Computed values

LDA predicts that TaSrNO2 (Ima2) has a mean electron effective mass of 0.46 electron masses.
WC predicts that GaScO3 (Pcca) (remark: doubtful: it includes the strain energy of another functional's geometry) has a formation energy of -2.6 eV per atom.
HSE06 gives Mn2CuAs2O8 (P-1) (in the CuZn2As2O8 lattice) a net magnetic moment of 0.8 μB per atom.
PET-OMat-S (machine-learned potential) predicts that Ga4Ba2Te3Se5 (Pm) has a formation energy of -1.0 eV per atom.